Computed values

La2ZrS5 (No. 62) by r²SCAN → net magnetic moment 0.00 μB per atom
SrMgFe2Ti2(PO4)6 (No. 146), (0001) surface plane by r2SCAN+U (remark: perhaps lowered by a distortion) → surface energy 0.81 J/m²
Sr4Ga6O13 (No. 45) by HSE06 → complexity factor of the electrons in HSE06 1, electron mass in HSE06, in the lightest direction 0.31 mₑ, electron mass in HSE06, in the heaviest direction 0.35 mₑ, least vertical distance from the electrons' band to the next, near its edge, in HSE06 1.82 eV, assured complexity factor of the electrons in HSE06 1, assured density-of-states mass of the electrons in HSE06 0.32 mₑ
HfCoPt2 (No. 123) by r²SCAN → shear modulus 115 GPa, Young's modulus 292 GPa